We ran GGA-PBEsol on a slab model of the (10-10) surface of PdCrSb2 (roughly 7 angstroms thick) and found that its near-Fermi-level density of states (DOS, window half-width ≈ 0.2 eV) is 0.550 states/eV per atom, its DOS spin polarization near EF is 35.13 % and its largest atomic spin magnetic moment is 3.009 μB.
When a nanosheet of ZrSnS2Se2 (P2/m) (2-layer slab) is calculated with r2SCAN+rVV10+SOC (remark: doubtful), the near-Fermi-level density of states (DOS, window half-width ≈ 0.2 eV) is 0.072 states/eV per atom.
We ran r²SCAN on VMoN2 (P-6m2) and found that its near-Fermi-level density of states (DOS, window half-width ≈ 0.2 eV) is 0.538 states/eV per atom.
We ran revPBE on the (11-20) surface of NiAg (P-6m2) (9.6 Å film) and found that its near-Fermi-level density of states (DOS, window half-width ≈ 0.2 eV) is 1.155 states/eV per atom, its DOS spin polarization near EF is -63.00 % and its largest atomic spin magnetic moment is 0.519 μB.
We ran DFT-LDA on the (11-20) NiCu surface (P-6m2) (3.7 Å thick) and found that its near-Fermi-level density of states (DOS, window half-width ≈ 0.2 eV) is 1.595 states/eV per atom.
We ran r²SCAN on the (11-20) surface of Ag2CuIn (P3m1) (6.0 Å film) (remark: doubtful) and found that its near-Fermi-level density of states (DOS, window half-width ≈ 0.2 eV) is 0.376 states/eV per atom.
When Cr3Fe2 (C2/m) is calculated with DFT-LDA (remark: doubtful), the near-Fermi-level density of states (DOS, window half-width ≈ 0.2 eV) is 1.206 states/eV per atom.
We ran DFT-LDA on the (110) β′-CuZn surface (6.3 Å thick) and found that its near-Fermi-level density of states (DOS, window half-width ≈ 0.2 eV) is 0.322 states/eV per atom.
When L12 Pd3Fe is calculated with LDA (VWN), the near-Fermi-level density of states (DOS, window half-width ≈ 0.2 eV) is 1.034 states/eV per atom, the Fermi velocity averaged over the Fermi surface is 2.740 10⁵ m/s, the DOS spin polarization near EF is -48.69 % and the largest atomic spin magnetic moment is 3.276 μB. In the lab, it shows an ordered moment of 3 μB (for Fe, atomically ordered, neutron diffraction).
We ran GGA-PBEsol on the (0001) Mn3Ge surface (P6_3/mmc) (8.2 Å thick) (remark: doubtful) and found that its near-Fermi-level density of states (DOS, window half-width ≈ 0.2 eV) is 1.381 states/eV per atom.
When the (001) face-centered cubic lithium surface (10.8 Å thick) is calculated with revPBE, the near-Fermi-level density of states (DOS, window half-width ≈ 0.2 eV) is 0.501 states/eV per atom.
When the (110) TiCo2Mn surface (Fm-3m) (4.0 Å thick) is calculated with revPBE (remark: doubtful), the near-Fermi-level density of states (DOS, window half-width ≈ 0.2 eV) is 0.958 states/eV per atom, the DOS spin polarization near EF is -5.75 % and the largest atomic spin magnetic moment is 3.042 μB.
When the (100) surface of AgCuAl (Imm2) (9.1 Å film) is calculated with r²SCAN, the near-Fermi-level density of states (DOS, window half-width ≈ 0.2 eV) is 0.374 states/eV per atom.
We ran r²SCAN on a slab model of the (100) surface of BaMgGe (thickness ~12 Å, In replacing the outermost Mg atoms) and found that its near-Fermi-level density of states (DOS, window half-width ≈ 0.2 eV) is 0.365 states/eV per atom.
We ran SCC-DFTB (tight binding) on the (001) silver surface (16.2 Å thick) and found that its near-Fermi-level density of states (DOS, window half-width ≈ 0.2 eV) is 0.332 states/eV per atom.
We ran GGA-PBEsol on a slab model of the (11-20) surface of tantalum carbide (thickness ~8 Å, W replacing the outermost Ta atoms) and found that its near-Fermi-level density of states (DOS, window half-width ≈ 0.2 eV) is 0.598 states/eV per atom.
When the (10-10) alpha-nickel(II) sulfide surface (8.8 Å thick) is calculated with GGA-PBEsol, the near-Fermi-level density of states (DOS, window half-width ≈ 0.2 eV) is 0.705 states/eV per atom.
We ran GGA-PBEsol on a slab model of the (11-20) surface of calcium disilicide (roughly 8 angstroms thick) and found that its near-Fermi-level density of states (DOS, window half-width ≈ 0.2 eV) is 0.338 states/eV per atom.
When SnSeTe (P3m1) is calculated with DFT-LDA, the near-Fermi-level density of states (DOS, window half-width ≈ 0.2 eV) is 0.527 states/eV per atom and the Fermi velocity averaged over the Fermi surface is 7.482 10⁵ m/s.
We ran r²SCAN on the (110) MgLiBi surface (F-43m) (11.4 Å thick) (remark: doubtful) and found that its near-Fermi-level density of states (DOS, window half-width ≈ 0.2 eV) is 0.057 states/eV per atom.
When the (010) surface of HfZrNbN3 (Imm2) (9.0 Å film) is calculated with DFT-LDA (remark: doubtful), the near-Fermi-level density of states (DOS, window half-width ≈ 0.2 eV) is 0.408 states/eV per atom.
When the (110) B2 ruthenium aluminide surface (Pm-3m) (10.6 Å thick) is calculated with GGA-PBE, the near-Fermi-level density of states (DOS, window half-width ≈ 0.2 eV) is 0.988 states/eV per atom.
We ran GGA-PBE on the (110) Rh3Te4 surface (C2/m) (7.6 Å thick) and found that its near-Fermi-level density of states (DOS, window half-width ≈ 0.2 eV) is 0.604 states/eV per atom.
We ran vdW-DF-cx on FeB-type titanium monosilicide and found that its near-Fermi-level density of states (DOS, window half-width ≈ 0.2 eV) is 0.308 states/eV per atom.